Simulation summary

- interfacial O vacancy in Al-doped HfO2/SiO2 on Si(001), 0.8 Å into the amorphous SiO2 from interface 2, the first interface of SiO2 with HfO2, total charge 0, reaction: Si-Si + H2 → Si-H + H-Si: HSE06 (remark: one path at one site in one model; an end point may not be fully relaxed; may include a change elsewhere in the stack; the path dips below its end; not checked against measurements) energy of the reaction-path end point relative to the neutral site and H2 at infinite separation 0.01 eV
- V_O near the a-La2O3/a-SiO2 interface, 2.4 Å into the amorphous La2O3 from interface 1, total charge 0, reaction: the O vacancy + H2 → 2 H on its cations: r2SCAN+rVV10 (remark: one path at one site in one model; a lower spin state wasn't relaxed; not checked against measurements) energy of the reaction-path end point relative to the neutral site and H2 at infinite separation -1.55 eV